Calculated properties

Formula; System; Method; Remark; Zr 3d5/2 binding energy (referenced to the vacuum level of the adsorbate-free surface, calibrated to one measured line) [eV]
surface-hydroxylated m-ZrO2(-111) (4.5 OH_br/nm²); "surface Zr atom (bonded to 7 O, and to F of the adsorbate; 1.2 Å below the adsorbate-free surface's top heavy atom) beside intact adsorbed hexafluorobutadiene, 0.75 nm⁻² coverage"; r2SCAN ΔSCF on r2SCAN+rVV10 geometries; "its lab check passed, but had no case like this; its calibration, in a metal, may not carry over; less sure for a transition metal in a compound"; 186.69